DFT results

Formula & Symmetry & Theory & Result \\
\hline
FeAt2 & Ibam & r2SCAN+rVV10 & largest on-site spin moment (sphere-integrated) 3.41 μ_B \\
InMnLiCl6 & P42nm & r2SCAN+U & largest on-site spin moment (sphere-integrated) 4.49 μ_B; min E(other magnetic orders) − min E(altermagnetic orders) -1.0 meV per magnetic atom \\
IrMnO6 & C2 & r2SCAN+rVV10 & largest on-site spin moment (sphere-integrated) 2.20 μ_B \\
Re2Lu5O12 & C2/m & r2SCAN & largest on-site spin moment (sphere-integrated) 0.23 μ_B \\